Calculated properties

- Sr₃Ca₃HfO₈ (C2/m): r2SCAN mean nearest-neighbour (NN) distance of strontium for a coordination number of 6 2.502 Å, mean nearest-neighbour (NN) distance of calcium for a coordination number of 6 2.466 Å
- ordered Ba₀.₂₅Sr₀.₇₅Se₀.₂₅Te₀.₇₅ (Amm2): r2SCAN mean nearest-neighbour (NN) distance of strontium for a coordination number of 6 3.331 Å